Calculations on TiTa$_2$AlCo$_8$ (space group P3m1) with PBEsol yield a formation energy from the elements of -0.30 eV atom⁻¹.